entrance-channel complex for gas-phase formation of W(SiHCl2)Cl4 from WCl5 and SiHCl by insertion, doublet
functional: ωB97X-D3(BJ)
W–Cl separation for the bond that undergoes scission in the reaction: 2.52 Å
MBO of the W–Cl bond that breaks in the reaction: 0.49
r_W–Si (bond formed during the reaction): 3.13 Å
tungsten-silicon bond order from Mayer analysis for the bond that the reaction forms: 0.20
r_Si–Cl (bond formed during the reaction): 2.24 Å
silicon-chlorine bond order from Mayer analysis for the bond that the reaction forms: 0.78

intermediate along the gas-phase ligand metathesis WCl6 + Al(N(CH3)2)3 → W(N(CH3)2)Cl5 + Al(N(CH3)2)2Cl, singlet, with both the old and the new bonds
functional: ωB97X-D3(BJ)
W–Cl separation for the bond that undergoes scission in the reaction: 2.60 Å
MBO of the W–Cl bond that breaks in the reaction: 0.60
Al–N separation for the bond that undergoes scission in the reaction: 1.97 Å
MBO of the Al–N bond that breaks in the reaction: 0.59
r_W–N (bond formed during the reaction): 2.28 Å
tungsten-nitrogen bond order from Mayer analysis for the bond that the reaction forms: 0.62